DFT results

* the reaction Ni(CH2CHCH2)(Cp)* → Ni(Cp)* + CH2CHCH2* on Ni-terminated δ-Ni2Si(100) (axes b < a < c) precovered with 22.9 Ni per nm², 1.05 nm² cell: optB88-vdW//rev-vdW-DF2 (remark: the same calculation in rev-vdW-DF2 missed its lab check on clean surfaces' barriers; the barrier may be too high, as the path starts above the reactants' lowest state; the program warned about an electronic state; no saddle was found on the path) highest energy on the proposed pathway, relative to the vapour-phase reactant -3.60 eV
* loss of one O atom from adsorbed O$_{3}$ to the Ru(0001) surface, leaving O$_{2}$* and O*, at a C$_{2}$H$_{5}$ precoverage of 2.9 per nm², lateral cell area: 1.02 nm²: rev-vdW-DF2 (remark: this method missed its lab check on clean surfaces' barriers; the layer rearranges into a higher form than its reference, and a lower one may exist; the search may have missed a lower arrangement of the layer; no saddle, as the path falls straight to the products; a reactant or product has no intact minimum) highest energy on the proposed pathway, relative to the vapour-phase reactant -3.09 eV
* surface reaction Si$_{3}$H$_{8}$(ads) → SiH$_{3}$SiHSiH$_{3}$(ads) + H(ads) on Ni/Si-terminated NiSi(111) initially covered with 6.9 Cl adatoms per nm², lateral cell area: 1.16 nm²: RPBE//rev-vdW-DF2 (remark: no saddle was found on the path) highest energy on the proposed pathway, relative to the vapour-phase reactant 1.95 eV
* bond cleavage in MoO$_{2}$Cl$_{2}$* forming MoO$_{2}$Cl* + Cl* on Si-terminated tetragonal MoSi$_{2}$(112) after preadsorption of 8.1 Cl atoms nm⁻², lateral cell area: 1.24 nm²: r²SCAN+rVV10//rev-vdW-DF2 (remark: the same calculation in rev-vdW-DF2 missed its lab check on clean surfaces' barriers; the layer has a lower arrangement that the search missed; the surface itself rearranges; the layer rearranges into a higher form than its reference, and a lower one may exist; may include a further rebuilding of the surface; any barrier to entering the layer is left out; no saddle was found on the path) highest energy on the proposed pathway, relative to the vapour-phase reactant -0.81 eV
* N$_{2}$H$_{4}$* → 2 NH$_{2}$* step on Mo(321) bearing an adlayer of 1.2 C$_{6}$H$_{6}$/nm², lateral cell area: 1.67 nm²: r²SCAN+rVV10//rev-vdW-DF2 (remark: the same calculation in rev-vdW-DF2 missed its lab check on clean surfaces' barriers; any barrier to entering the layer is left out; no saddle was found on the path) highest energy on the proposed pathway, relative to the vapour-phase reactant -1.79 eV
* Si$_{2}$H$_{6}$* → SiH$_{3}$SiH$_{2}$* + H* on the Si-terminated CoSi$_{2}$(111) surface with 1.8 PF$_{3}$/nm² preadsorbed, lateral cell area: 1.12 nm²: r²SCAN+rVV10//rev-vdW-DF2 (remark: the same calculation in rev-vdW-DF2 missed its lab check on clean surfaces' barriers; the barrier may be far too high, as the top wasn't joined to the reactant; any barrier to entering the layer is left out; no saddle, as the path falls straight to the products) highest energy on the proposed pathway, relative to the vapour-phase reactant -0.24 eV
* dissociation of adsorbed SiH$_{3}$CH$_{3}$ into adsorbed SiH$_{2}$CH$_{3}$ and H on W-covered, Si-terminated tetragonal WSi$_{2}$(112) (18.5 W nm⁻²), lateral cell area: 1.24 nm²: r²SCAN+rVV10//rev-vdW-DF2 (remark: the same calculation in rev-vdW-DF2 missed its lab check on clean surfaces' barriers; the barrier may be far too high, as the path may not begin at the reactant's lowest pose; the layer is metastable; the barrier may be far too high, as the top wasn't joined to the reactant; no saddle, as the path falls straight to the products) highest energy on the proposed pathway, relative to the vapour-phase reactant -2.63 eV
* RuF5* → RuF4* + F* on Ru/Si-terminated RuSi(110) (CsCl-type) with 10.3 F per nm² already adsorbed, cell cross-section 0.97 nm^2: RPBE//rev-vdW-DF2 (remark: the layer has a lower arrangement that the search missed; the surface itself rearranges; counts from the reactant's rearranged layer; the top may be too high, as its layer is in a higher form than the reactant's; the search may have missed a lower arrangement of the layer; may include a further rebuilding of the surface; the layer is metastable; any barrier to entering the layer is left out; no saddle was found on the path) highest energy on the proposed pathway, relative to the vapour-phase reactant -1.66 eV
* reaction Al(C$_{2}$H$_{5}$)$_{3}$* → Al(C$_{2}$H$_{5}$)$_{2}$* + C$_{2}$H$_{5}$* on Al-terminated RuAl(100) whose surface already holds 1.9 PF$_{3}$ per nm², lateral cell area: 1.07 nm²: rev-vdW-DF2 (remark: this method missed its lab check on clean surfaces' barriers; no saddle, and the path may rise further) highest energy on the proposed pathway, relative to the vapour-phase reactant -1.36 eV
* the reaction AlH3(N(CH3)3)* → AlH3* + N(CH3)3* on Al/Sc-terminated Al3Sc(111) precovered with 5.2 I per nm², 1.16 nm² cell: r²SCAN+rVV10//rev-vdW-DF2 (remark: the same calculation in rev-vdW-DF2 missed its lab check on clean surfaces' barriers; no saddle was found on the path) highest energy on the proposed pathway, relative to the vapour-phase reactant -0.02 eV, change in peak energy of the proposed reaction pathway from the clean surface, both referenced to the gas phase 0.85 eV
* SiH$_{3}$CH$_{3}$* → SiH$_{2}$CH$_{3}$* + H* on the Si-terminated NbSi$_{2}$(10$\bar{1}$2) surface with 7.8 CH$_{3}$O/nm² preadsorbed, lateral cell area: 1.53 nm²: RPBE//rev-vdW-DF2 (remark: the surface itself rearranges; the layer rearranges into a higher form than its reference, and a lower one may exist; the barrier may be far too high, as the top wasn't joined to the reactant; no saddle, as the path falls straight to the products) highest energy on the proposed pathway, relative to the vapour-phase reactant 2.28 eV
* the reaction Al(CH3)3* → Al(CH3)2* + CH3* on Al-terminated Al3Ti(110) precovered with 3.6 N(CH3)2 per nm², 1.4 nm² cell: r²SCAN+rVV10//rev-vdW-DF2 (remark: the same calculation in rev-vdW-DF2 missed its lab check on clean surfaces' barriers; the layer rearranges into a higher form than its reference, and a lower one may exist; the barrier may be far too high, as the top wasn't joined to the reactant; no saddle, as the path falls straight to the products; further bonds break past the saddle) highest energy on the proposed pathway, relative to the vapour-phase reactant 0.40 eV
* reaction Ir(C2H4)2(Cp)* → Ir(cyclo[CCHCHCHCH])(C2H4)2* + H* on Ir(111) precovered with 5.0 O per nm², lateral cell area: 1.61 nm²: r²SCAN+rVV10//rev-vdW-DF2 (remark: the same calculation in rev-vdW-DF2 missed its lab check on clean surfaces' barriers; the barrier may be too low, as DFT didn't follow the whole path; any barrier to entering the layer is left out; no saddle, as the path falls straight to the products) highest energy on the proposed pathway, relative to the vapour-phase reactant -1.31 eV
* reaction AlCl3* → AlCl2* + Cl* on Al-terminated γ-TiAl(110) precovered with 19.0 Ti per nm², lateral cell area: 1.37 nm²: r²SCAN+rVV10//rev-vdW-DF2 (remark: the same calculation in rev-vdW-DF2 missed its lab check on clean surfaces' barriers; the energy of spin polarization is rev-vdW-DF2's; no saddle, as the path falls straight to the products; the slab's lower magnetic state isn't used; a reactant or product has no intact minimum; further bonds break past the saddle) highest energy on the proposed pathway, relative to the vapour-phase reactant -5.20 eV
* the reaction Si2H6* → 2 SiH3* on Si-terminated NiSi2(111) precovered with 5.2 CH2CHCH2 per nm², 1.15 nm² cell: optB88-vdW//rev-vdW-DF2 (remark: the same calculation in rev-vdW-DF2 missed its lab check on clean surfaces' barriers; the layer has a lower arrangement that the search missed; the surface itself rearranges; counts from the reactant's rearranged layer; the search may have missed a lower arrangement of the layer; no saddle, and the path may rise further) highest energy on the proposed pathway, relative to the vapour-phase reactant 2.32 eV